DFT results

formula; case; theory; remark; result
bare Ir(111) substrate; ordered monolayer of the carboxylic acid C8H8O2 (R-COOH → RCOO* + ½ H2, R = benzyl); r²SCAN+rVV10 on rev-vdW-DF2 geometries; "not checked against measurements; a thicker slab probably binds a little more strongly; a small difference, which magnifies errors"; "reaction energy per added molecule (on going from 3.93 to 4.49 per nm², negative if favourable) 0.3 eV; reaction energy per added molecule (on going from 4.49 to 5.24 per nm², negative if favourable) -0.3 eV"
bare monoclinic HfO2(-111); ordered monolayer of the carboxylic acid C12H25NO2 (R-COOH → RCOO* + H*, R = 11-aminoundecyl, H* on a surface anion); rev-vdW-DF2; "not checked against measurements; a small difference, which magnifies errors"; reaction energy per added molecule (on going from 2.29 to 4.58 per nm², negative if favourable) -2.7 eV
bare Al(111); ordered monolayer of the carboxylic acid C13H23F3O2 (R-COOH → RCOO* + ½ H2, R = 12,12,12-trifluorododecyl); rev-vdW-DF2; "not checked against measurements; a thicker slab binds a little more weakly; a small difference, which magnifies errors"; "reaction energy per added molecule (on going from 3.63 to 4.15 per nm², negative if favourable) -2.7 eV; reaction energy per added molecule (on going from 4.15 to 4.84 per nm², negative if favourable) -2.4 eV"
pristine (100) face of MgO; ordered monolayer of the phosphonic acid C12H27O3P (R-PO(OH)2 → RPO3H* + H*, R = dodecyl, H* on a surface anion); r²SCAN+rVV10 on rev-vdW-DF2 geometries; "not checked against measurements; a small difference, which magnifies errors; at one density or more, protons moved, so the layer isn't quite the equation's product; at one density or more, the molecules pull a cation off the surface, and may etch it"; reaction energy per added molecule (on going from 3.79 to 4.55 per nm², negative if favourable) -5.8 eV